Computed values

Ca₃Pt₂ (R3̄) / DFT (r2SCAN) / elastic constant (C15) -1.2 GPa
BaZn₂Al₄ (Cmmm) / DFT (r2SCAN) / elastic constant (C44) 52.2 GPa / elastic constant (C55) 34.3 GPa / elastic constant (C66) 50.0 GPa
BaPdZn₂Ga (Imm2) / DFT (r2SCAN) / elastic constant (C44) 16.3 GPa / elastic constant (C55) 17.7 GPa / elastic constant (C66) 8.7 GPa
Hf₂TaSe₆ (C2/m) / r2SCAN+rVV10 / elastic constant (C46) 21.7 GPa
BaAu₆In₄ (P6̄) / DFT (r2SCAN) / elastic constant (C11) 92.4 GPa / elastic constant (C12) 62.4 GPa / elastic constant (C13) 68.2 GPa / elastic constant (C33) 103 GPa / elastic constant (C44) 23.6 GPa
Ba₂As₂O₇ (barium pyroarsenate) (P1̄) / DFT (r2SCAN) / elastic constant (C45) 1.3 GPa / elastic constant (C46) 2.4 GPa / elastic constant (C56) 4.8 GPa
MgIn3Bi (P-1) / r2SCAN+rVV10 / elastic constant (C24) -2.2 GPa / elastic constant (C25) 0.4 GPa / elastic constant (C26) -0.8 GPa / elastic constant (C34) -0.2 GPa / elastic constant (C35) -0.7 GPa / elastic constant (C36) 1.9 GPa
C₂₁H₂₈Cl₆O₃ (P1) / r2SCAN+rVV10 / elastic constant (C45) -0.4 GPa / elastic constant (C46) 0.9 GPa / elastic constant (C56) 2.9 GPa